- HfWCN in P3m1, neutral N vacancy, 36-atom cell: DFT (r2SCAN) DOS within ~0.4 eV of E_F 0.387 states/eV per atom
- tetragonal NaMgAs in P4/nmm, point defect V_{Mg}×, 48-atom cell, chemical potentials of the pure elements: AM05 (remark: doubtful: it includes the strain energy of another functional's geometry) formation enthalpy 3.04 eV
- InSc2N3 in Immm, (001) surface, 9.6 Å film: DFT (PBEsol) CBM depth below vacuum 3.09 eV
- rhombohedral ordered In0.4Ga0.4Al0.2Sb (11-20) surface in R3m, 4.5 Å thin film: DFT (r2SCAN) CBM depth below vacuum 3.74 eV